Simulation summary

Task: estimate the PBE result for Ag2InGaTe4 (space group I-4).
Answer: energy of mixing from AgInTe2 and AgGaTe2 in the I-42d structure 1.004 meV/atom